First-principles data

r2SCAN+rVV10 gives triclinic ZnV2O2F8 [P-1] a F 2p PDOS per atom integrated over occupied states of 5.6 and a barycentre of the filled part of the F 2p band referenced to the valence band edge E_v of -2.25 eV. r2SCAN gives orthorhombic ZrIrGa [Pnma] a dip position in the reflection spectrum of 590 nm and a reflectivity at the dip wavelength of 49 %. HSE06 predicts that orthorhombic Ca5Si2As6 [Pbam] has a calculated band-gap energy of 0.4 eV. r2SCAN gives rhombohedral Mn2CrGeSe6 [R3] an average Mn Bader charge of 1.18 e, an average Cr Bader charge of 1.24 e, an average Ge Bader charge of 0.86 e and an average Se Bader charge of -0.74 e.